DFT results

At the r2SCAN meta-GGA level, orthorhombic Ba₆Zn₂MnHfMo₂O₁₈ (#71) shows a bulk modulus B0 of 142 GPa. At the r2SCAN+U level, orthorhombic Ba₄Cu₃O₆(CO₃) (#44) shows a bulk modulus B0 of 100 GPa.